- Hf₀.₅Zr₀.₅O₂ in the monoclinic P21/c phase with cation-site fractions of 3.12% Al and 3.12% Ga and a compensating O-site vacancy fraction of 1.56%, stress-free, one quasi-random Hf15Zr15AlGaO63 cell: PBEsol (remark: not checked against measurements) calculated band gap (counting any defect levels) 3.7 eV
- the gas-phase dissociative ionization e⁻ + Ru(OAc)3 → Ru(OAc)2⁺ + OAc + 2 e⁻: PBE0-D3(BJ)//ωB97X-D3(BJ) (remark: not checked against measurements) thermochemical threshold energy at 0 K 10.91 eV
- C2/m β-Ga₂O₃ with 2.78% S-for-O substitution (1.6×10²¹ dopants per cm³), periodic array of neutral dopants, site beside 3 Ga (1 of them tetrahedral), at the undoped r2SCAN lattice, no spin-orbit coupling: r2SCAN (remark: not checked against measurements; the valence band edge is ill-defined) shift on doping of the lowest level into which the valence band edge splits -0.153 eV, spectral weight of the lowest level into which the valence band edge splits 55 %, shift on doping of the second-lowest level into which the valence band edge splits 0.148 eV, spectral weight of the second-lowest level into which the valence band edge splits 8 %, shift on doping of the third-lowest level into which the valence band edge splits 0.465 eV, spectral weight of the third-lowest level into which the valence band edge splits 27 %
- monoclinic (P21/c) Hf0.5Zr0.5O2 with Ce on 6.25% of the cation sites, clamped to the polar phase's (001) plane at -3% biaxial strain, in its own lowest orientation, one quasi-random Hf15Zr15Ce2O64 cell: LDA (remark: not checked against measurements) shortest edge of the pseudocubic cell 4.874 Å, middle edge of the pseudocubic cell 5.058 Å, longest edge of the pseudocubic cell 5.380 Å
- WF₆ on amorphous HfO₂ with fluorine at 6.7 per nm², coverage 0.84 per nm², intact: HSE06-D3//r2SCAN+rVV10 (remark: not checked against measurements; one small patch, and a learned potential made the glass; the surface is metastable, as it has a lower form; a bond of the surface opens) adsorption energy (negative if bound) -1.45 eV
- diamond cubic elemental silicon, substitutional scandium impurity, net spin 0 μB at charge +1 and 1 μB at charge 0, in a metastable form at charge +1: r2SCAN (remark: one charge would lose its carrier to a band; such values missed their lab check) emission width at 0 K (electron capture at charge +1) 0.07 eV
- single gas-phase pair of neutral V and Ge atoms, lowest electronic state found: scalar-relativistic r2SCAN energy of the next electron configuration found above the lowest (1.4 Å apart) 0.06 eV, energy of the next electron configuration found above the lowest (1.5 Å apart) 0.49 eV, energy of the next electron configuration found above the lowest (1.6 Å apart) 0.52 eV, energy of the next electron configuration found above the lowest (1.8 Å apart) 0.69 eV, energy of the next electron configuration found above the lowest (2 Å apart) 0.30 eV, energy of the next electron configuration found above the lowest (2.2 Å apart) 0.02 eV
- bare (110) face of molybdenum, reaction CF3C2H4SH → C3H4F3S* + H* (by C-H scission), 1.12 nm² cell, gas at 10 Pa: transition-state theory on r2SCAN+rVV10 (remark: this method missed its lab check on sticking probabilities; with estimated vibrations) log10 of the prefactor of the reaction from the adsorbed state in s⁻¹ (250 °C) 12.5, log10 of the rate constant of the reaction from the adsorbed state in s⁻¹ (250 °C) 7.7
- amorphous-phase InGaZnO₄, O atom (bonded to 1 In and 2 Ga; 3.58 Å from the defect) at an O vacancy (charge +2; the missing O was bonded to 1 In, 1 Ga and 2 Zn; nearest metals Ga at 2.0 Å, Zn at 2.1 Å, Zn at 2.2 Å, In at 2.4 Å and Ga at 3.5 Å): r2SCAN (remark: not checked against measurements; a learned potential made the glass; without the cell's charged background, about 0.2 eV higher per unit of positive charge; with the core hole its sign may differ) initial-state O 1s binding-energy shift (relative to its element's mean in the defect-free film) 0.29 eV, initial-state O 1s binding-energy shift (relative to the same atom without the defect) 0.04 eV
- α-quartz SiO2 [P3221], C on Si's site next to interstitial Li, charge -1, C1 symmetry, local vibrational mode: the 3rd highest of 3, in a phonon gap: RPBE at r2SCAN's lattice (remark: its lab check passed, but had no case like this) harmonic wavenumber 931 cm-1
- a-Al₂O₃ with 7.2 F/nm², reaction Al* + 3 F* + Sn(acac)2(g) → Al vacancy + AlF2(acac)(g) + SnF(acac)(g) at a top Al atom (originally bonded to 2 O and 2 F), 1.11 nm² cell: RPBE//r2SCAN+rVV10 (remark: r2SCAN+rVV10 missed its lab check on which materials etch; one patch of a glass that a learned potential made; the surface is metastable, as it has a lower form) overall reaction energy per atom removed 0.30 eV
- wurtzite-structure Al₀.₇₅Sc₀.₂₅N with 6.25% cation-site occupancy by silicon and 2.08% charge-compensating metal-site vacancies, (0001) film at -2% biaxial strain, one quasi-random Al32Sc12Si3N48 cell: r2SCAN+rVV10 volume per cation site 21.82 Å³, c/a ratio 1.615, mean internal parameter u 0.3847, mean in-plane stress (positive if tensile) -7.6 GPa